Simulation summary

With r²SCAN, we obtain for Pb-doped Σ7 (321)[-111] symmetric tilt grain boundary in fcc Al (one solute atom per 1.19 nm²) (remark: this method missed its lab check) a ΔE_seg for the most stable segregation site, bulk Al substitutional reference (negative = attractive) of -1.17 eV.